Crystal  System  Method  Remark  E(parent bulk) − E(monoclinic P21/c bulk) [meV per cation]
a free-standing (011) film of 8 cation layers cut from polar orthorhombic (Pca21) HfO2  polar axis c, with 1 × (O replaced by 2 Cl) on each face per 37 Å² cell  PBEsol on r2SCAN+rVV10 geometries  not checked against measurements  60.0
unsupported (110) nanosheet comprising 6 cationic layers of t-Hf0.5Zr0.5O2 (P42/nmc)  indexed on a 3.6 × 3.6 × 5.2 Å cell, Hf and Zr in alternate planes, with 2 HCl taken up on each face per 26 Å² cell  HSE06 on r2SCAN+rVV10 geometries  not checked against measurements  124.8